DFT results

| Crystal | System | Method | Remark | ΔH(298 K) of reaction [eV] |
|---|---|---|---|---|
| reaction MoCl₄(g) + 4/3 SiH₃CH₃(g) → Mo(s) + 4/3 SiCl₃CH₃(g) + 2 H₂(g), per Mo atom deposited | - | CCSD(T) with measured sublimation enthalpies | - | -4.13 |
| the reaction 2 Ir(EtCp)(cod)(g) + 9 Al(N(CH3)2)3(g) → Ir2Al9(s) + 27 CH3NCH2(g) + 15 C2H4(g) + 9/2 H2(g) | cod: 1,5-cyclooctadiene | ωB97M-V with measured sublimation enthalpies and rev-vdW-DF2's formation energy of the solid | this method missed its lab check | 37.53 |
| reaction 3 MoH2Cp2(g) + SiH3N(CH3)2(g) → Mo3Si(s) + 6 CpH(g) + CH3NCH2(g) + 2 H2(g) | - | ωB97M(2) with measured sublimation enthalpies and rev-vdW-DF2's formation energy of the solid | the same calculation in ωB97M-V missed its lab check | 0.82 |
| reaction Ir(acac)(CO)2(g) + 3 NH3(g) → Ir(s) + 3 HCN(g) + 4 CO(g) + 13/2 H2(g) | acac: acetylacetonate | CCSD(T) with measured sublimation enthalpies | - | 7.91 |
| the reaction Ru(C2H5)Cp(CO)2(g) + 6 H2(g) + NH3(g) → Ru(s) + HCN(g) + 2 CO(g) + 6 CH4(g) | - | CCSD(T) with measured sublimation enthalpies | - | -2.90 |
| net reaction TiBr₄(g) + Si₃H₈(g) = TiSi(s) + 2SiBr₂(g) + 4H₂(g) | - | ωB97M(2) with measured sublimation enthalpies and rev-vdW-DF2's formation energy of the solid | the same calculation in ωB97M-V missed its lab check | 2.22 |
| reaction RhCp(CO)2(g) + 5/4 O2(g) → Rh(s) + 3/4 CpH(g) + CO2(g) + 9/4 CO(g) + 1/4 H2O(g) | - | ωB97M-V with measured sublimation enthalpies | this method missed its lab check | -4.94 |
| TiSi₂(s) formation via TiF₄(g) + 2 Si₂H₆(g) → TiSi₂(s) + 2 SiF₂(g) + 6 H₂(g) | - | CCSD(T) with measured sublimation enthalpies and rev-vdW-DF2's formation energy of the solid | - | 0.31 |
| the reaction 2 Co(CO)4(g) + 1/2 Si2Cl6(g) + 3/2 H2(g) → Co2Si(s) + 8 CO(g) + 3 HCl(g) | - | ωB97M(2) with measured sublimation enthalpies and rev-vdW-DF2's formation energy of the solid | the same calculation in ωB97M-V missed its lab check | 6.66 |
| reaction Ti(CH3CH(CH3)O)4(g) + 1/2 [AlI3]2(g) + 7/2 H2(g) → TiAl(s) + 4 CH3CH(CH3)OH(g) + 3 HI(g) | - | ωB97M-V with measured sublimation enthalpies and rev-vdW-DF2's formation energy of the solid | this method missed its lab check | 6.06 |
| reaction Rh(CH2CHCH2)(CO)2(g) + Al(CH3)3(g) + 4/3 H2(g) → RhAl(s) + 11/9 CH3CHCH2(g) + 2 CO(g) + 7/3 CH4(g) | - | ωB97M-V with measured sublimation enthalpies and rev-vdW-DF2's formation energy of the solid | this method missed its lab check | -3.67 |
| reaction 13/3 AlH3(N(CH3)3)(g) + TiI4(g) → Al3Ti(s) + 4/3 AlI3(g) + 13/3 N(CH3)3(g) + 13/2 H2(g) | - | CCSD(T) with measured sublimation enthalpies and rev-vdW-DF2's formation energy of the solid | - | -0.86 |
| reaction Pt(PF₃)₄(g) + 1/3 Si₃H₈(g) → PtSi(s) + 4 PF₃(g) + 4/3 H₂(g), per Pt(PF₃)₄ consumed | - | CCSD(T) with measured sublimation enthalpies and rev-vdW-DF2's formation energy of the solid | - | 0.01 |
| the reaction NbF5(g) + 9/2 SiH3N(CH3)2(g) → NbSi2(s) + 9/2 CH3NCH2(g) + 5/2 SiF2(g) + 9 H2(g) | - | ωB97M-V with measured sublimation enthalpies and rev-vdW-DF2's formation energy of the solid | this method missed its lab check | 5.28 |
| reaction MoO2Cl2(g) + 5/2 Si2H6(g) → MoSi2(s) + SiCl2(g) + 2 SiO(g) + 15/2 H2(g) | - | ωB97M-V with measured sublimation enthalpies and rev-vdW-DF2's formation energy of the solid | this method missed its lab check | -0.99 |
| reaction Co(iPr-dad)2(g) + Al(C2H5)3(g) → CoAl(s) + 9 C2H4(g) + 4 HCN(g) + 7/2 H2(g) | iPr-dad: 1,4-diisopropyl-1,4-diazabutadiene | ωB97M-V with measured sublimation enthalpies and rev-vdW-DF2's formation energy of the solid | this method missed its lab check | 10.43 |